With PBEsol on HSE06 geometries, we obtain for substitutional Nb on the Si site (NbSi) in 4H-SiC (4H polytype, charge -1, spin 1, on the quasi-cubic site of Si, about C3v symmetry, nucleus: Si with 4 C at 1.83 to 1.90 Å, 3.13 Å from the atom with the most spin, mean of 6 alike) (remark: the isotropic part lacks core polarization) an isotropic ²⁹Si hyperfine coupling a of -24.6 MHz and an axial ²⁹Si hyperfine coupling b (A∥ = a + 2b) of -1.02 MHz. Calculations on layered hexagonal (held flat) AlN with Zn on 16.7% of the cation sites and Hf on 16.7% of the cation sites (clamped to the wurtzite phase's (0001) plane at +1% biaxial strain, one quasi-random Al32Zn8Hf8N48 cell) with DFT-r2SCAN (remark: not checked against measurements) yield a lattice constant a of 3.251 Å and a lattice constant c of 4.570 Å. With harmonic transition-state theory on rev-vdW-DF2, we obtain for SiCl₄* → SiCl₃* + Cl* over Si-terminated CoSi₂(111) in the presence of 6.3 CH₂CHCH₂ per nm² (A = 1.12 nm²) (remark: this method missed its lab check on clean surfaces' barriers; the barrier may be too high, as the path starts above the reactants' lowest state; the surface itself rearranges; the layer rearranges into a higher form than its reference, and a lower one may exist; the search may have missed a lower arrangement of the layer; the barrier may be too low, as DFT didn't follow the whole path; may be too fast, as any rise to the separated fragments isn't counted) a log10 of the reaction probability per collision from the gas (300 °C, if the layer doesn't block it) of -20.4. Calculations on the reaction O-Ti(C5H5)(NMe2)2* + H2O → O-Ti(C5H5)(NMe2)(OH)* + HNMe2 (co-reactant's ligand exchange; following O-H* + TiCp(NMe2)3 → O-Ti(C5H5)(NMe2)2* + HNMe2; the grafted Ti is bonded to one O of the surface) on α-cristobalite SiO₂(101) slab with 4.9 single Si–OH groups per square nanometer of surface (simulation cell of area 1.63 nm²) with r2SCAN+rVV10 yield a zero-point correction to the activation barrier (from the adsorbed state) of -0.07 eV, a zero-point correction to the transition-state energy (relative to the separated reactants) of 0.04 eV, a zero-point correction to the adsorption energy before reaction of 0.11 eV and a zero-point correction to the reaction energy (from the separated reactants to the separated products) of 0.07 eV. Calculations on gaseous ReOCl3 (name: trichlorooxorhenium) with G0W0@ωB97X-D3(BJ)//ωB97X-D3(BJ) (remark: not checked against measurements) yield a binding energy of occupied level 13 (counted from the highest, with levels of like energy grouped) of 15.5 eV, a binding energy of occupied level 14 (counted from the highest, with levels of like energy grouped) of 25.5 eV and a binding energy of occupied level 15 (counted from the highest, with levels of like energy grouped) of 29.9 eV. With DFT-HSE06, we obtain for tetragonal P42/nmc HfO₂ co-doped with La on 12.5% of cation sites and F on 6.25% of anion sites (fully relaxed, single Hf₂₈La₄O₆₀F₄ SQS) (remark: not checked against measurements; the tetragonal cell is distorted, and is tetragonal only on average) a shortest edge of the pseudocubic cell of 5.183 Å, a middle edge of the pseudocubic cell of 5.189 Å and a longest edge of the pseudocubic cell of 5.205 Å. With LAK on r2SCAN geometries, we obtain for an O atom (bonded to 2 In and 2 Zn; 3.26 Å from the defect) at an O vacancy (charge 0; the missing O was bonded to 2 In and 2 Zn; nearest metals In at 1.5 Å, In at 2.0 Å, Zn at 2.5 Å, Zn at 2.9 Å and Zn at 3.0 Å) in amorphous In-Zn oxide (In:Zn = 1:3) (remark: such values missed their lab check; a learned potential made the glass; includes a lasting rearrangement of the glass) a quadrupole coupling C_Q of ¹⁷O of 2.11 MHz. With PBEsol on r2SCAN geometries, we obtain for Ir migration by the interstitial mechanism in WSi2 (I4/mmm) (remark: not checked against measurements) a migration barrier (within the (001) plane) of 3.54 eV and a upper bound on the migration barrier (in all three dimensions) of 3.91 eV. Calculations on a Ga atom (bonded to 4 O; 2.37 Å from the defect) at an O vacancy (charge +2; the missing O was bonded to 3 Ga; nearest metals Ga at 1.9 Å, Ga at 2.1 Å, Ga at 2.4 Å, Ga at 3.1 Å and In at 3.3 Å) in amorphous indium-gallium oxide (1:2 In:Ga) with HSE06 on r2SCAN geometries (remark: such values missed their lab check; a learned potential made the glass) yield a quadrupole coupling C_Q of ⁷¹Ga of 28.5 MHz. With DFT-r2SCAN, we obtain for Be-doped InAlP₂ (P-4m2, 1.4×10²¹ cm⁻³, 12.5% of In sites substituted) (ordered alloy, periodically repeated neutral dopants, lattice constants fixed at the undoped r2SCAN values, no SOC) (remark: not checked against measurements) a Fermi level below the valence band edge of 0.276 eV and a Fermi level below the conduction band edge of 2.219 eV. With r2SCAN+rVV10//rev-vdW-DF2, we obtain for AlH(iPr-amd) adsorbed on Al-terminated Ni2Al3(10-11) (iPr-amd: N,N'-diisopropylacetamidinate) (remark: the same calculation in rev-vdW-DF2 missed its lab check) a formation energy (against Al(s), CH4(g), NH3(g) and H2(g)) of 4.86 eV. With rev-vdW-DF2, we obtain for the AbbA AcB-stacked ZrSSe/GaSe heterobilayer with ZrSSe on top, ordered Se-Zr-S from the bottom (stacking listed bottom to top, anions in uppercase, layers strained to a common in-plane lattice constant) (remark: not checked against measurements) an electrostatic potential step (vacuum above minus below) of -96.4 mV. With DFT-r2SCAN, we obtain for lattice diffusion of Mo in Ir (remark: this method missed its lab check) an energy of the substitutional Mo above the most stable state of Mo there of 0.00 eV and an energy of the pair of substitutional Mo and a vacancy on Ir sites above the most stable state of Mo there of 1.59 eV. With rev-vdW-DF2//r2SCAN+rVV10, we obtain for the reaction O-InEt2* + H2O → O-InEt(OH)* + C2H6 (co-reactant's ligand exchange; following O-H* + InEt3 → O-InEt2* + C2H6; the grafted In is bonded to one O and two OH of the surface) on hydroxylated β-Ga2O3(010), with 5.8 terminal OH and 5.8 bridging OH per nm² (1.37 nm² cell) (remark: not checked against measurements) an adsorption energy before reaction (negative if bound) of -0.73 eV, a reaction energy (from the separated reactants to the separated products) of -0.94 eV, a reaction energy (from the separated reactants to the separated products, at the best site found) of -1.65 eV, a reaction energy (from the separated reactants to the adsorbed products, before desorption) of -1.20 eV and a desorption energy of the gaseous product of 0.26 eV. Calculations on vacancy-assisted Si migration in ZrC (Fm3̄m) (C-site substitutional–vacancy pair, vacancy also on the C site) with optB86b-vdW on r2SCAN geometries (remark: the same calculation in r2SCAN missed its lab check) yield an activation energy of diffusion at a fixed vacancy concentration of 2.54 eV. Calculations on a C atom (bonded to N and 2 C; one of 2 alike) of intact adsorbed benzotriazole on clean monoclinic HfO₂(1̄11) surface (θ = 0.76 nm⁻²) with PBEsol ΔSCF on r2SCAN+rVV10 geometries (remark: its lab check passed, but had no case like this; at best metastable, as a reacted form is lower) yield a core-level C 1s binding energy (from the vacuum level of the adsorbate-free surface, calibrated to one measured line) of 291.98 eV. Calculations on gaseous ZrH(iPr)3 (name: hydridotriisopropylzirconium) with ωB97M-V//ωB97X-D3(BJ) yield a change in the cation's energy on relaxing from the neutral's geometry (the cation is rearranged) of -0.91 eV. Calculations on Zn₂SnO₄ (P₄₁₂₂) with 6.25% of the Zn sites occupied by Al (1.5×10²¹ cm⁻³) (dopants: neutral and periodic, site neighbors: 6 O, lattice: undoped r2SCAN, site symmetry: 2, SOC: off) with TASK on r2SCAN geometries (remark: not checked against measurements) yield a Fermi level above the conduction band edge of 1.265 eV. With rev-vdW-DF2//r2SCAN+rVV10, we obtain for the reaction Ga* + 3 F* + CH3SH(g) → Ga vacancy + GaF2(SCH3)(g) + HF(g) at a top Ga atom (originally bonded to 5 F) on GaF₃(011̄2) slab at its fivefold-coordinated site (cell area 2.01 nm²) (remark: r2SCAN+rVV10 missed its lab check on which materials etch) an overall reaction energy per atom removed of 3.41 eV. Calculations on Sb on Zn's site in wurtzite ZnO (P63mc) (charge +2, 1 unpaired electron, no free-carrier scattering, 1e20 defects/cm³) with HSE06 (partly with r2SCAN force constants) + T-matrix and Boltzmann transport (remark: the same calculation in r2SCAN missed its lab check on dopants that give free carriers; the defect's scattering is probably a little low; leaves out scattering by the defect's spin or reorientation) yield a lattice thermal conductivity at 300 K (perpendicular to c) of 20.0 W/(m K) and a lattice thermal conductivity at 300 K (along c) of 20.5 W/(m K). With PBEsol ΔSCF on r2SCAN+rVV10 geometries, we obtain for a Si atom (in CH3Cl2Si; bonded to C and 2 Cl, and to Si of the surface) of reacted SiMeCl3 (split into CH3Cl2Si (on Si and Ti) and Cl (on Ti)) on TiSi₂(001) (Strukturbericht C54, clean surface) (θ = 0.64 nm⁻²) (remark: its lab check passed, but had no case like this; the thin slab distorts; the surface is metastable, as it has a lower form; other products may be lower) a core-level Si 2p3/2 binding energy (from the Fermi level, calibrated to one measured line) of 101.64 eV and a core-level Si 2p3/2 binding-energy shift (relative to the substrate's own line) of 2.48 eV. With DFT (LDA), we obtain for polar orthorhombic (Pca21) HfO₂ with N on 3.12% of the anion sites and compensating vacancies on 1.56% of the O sites (Hf₃₂O₆₁N₂ supercell in its lowest-energy orientation, clamped to the -2% biaxially strained (111) plane of the polar phase) (remark: not checked against measurements) a shortest edge of the pseudocubic cell of 4.954 Å, a middle edge of the pseudocubic cell of 4.978 Å and a longest edge of the pseudocubic cell of 5.143 Å. Calculations on a C atom (bonded to H and 2 C, and to Ta of the surface; C-C 1.38 to 1.46 Å, C-surface Ta 2.74 Å; one of 2 alike) of intact adsorbed CoCp2 on distorted cubic TaN(100) without adsorbates (θ = 0.65 nm⁻²) with RPBE ΔSCF on r2SCAN+rVV10 geometries (remark: its lab check passed, but had no case like this; the thin slab distorts; the surface is metastable, as it has a lower form; partly dissociated, with a bond stretched by over 18%; the slab is probably too thin, so it may be 0.4 eV off) yield a core-level C 1s binding energy (from the Fermi level, calibrated to one measured line) of 284.45 eV. Calculations on an Al interstitial (Alᵢ) in corundum (Al₂O₃) (total magnetic moment 1 μB for q = 0 and 0 μB for q = -1, metastable configuration at q = -1) with DFT-r2SCAN (remark: such values missed their lab check) yield a relaxation energy (charge 0, from the geometry of charge -1) of 1.46 eV, a Huang Rhys factor (charge 0, from the geometry of charge -1) of 28, an effective phonon energy (charge 0, along the 0/-1 configuration coordinate) of 43 meV and an effective phonon energy (charge -1, along the 0/-1 configuration coordinate) of 46 meV.